Simulation summary

[DFT-HSE06] AgTeF6 (Fm-3m) (remark: doubtful: it includes the strain energy of another functional's geometry): ΔEf = -1.78 eV/atom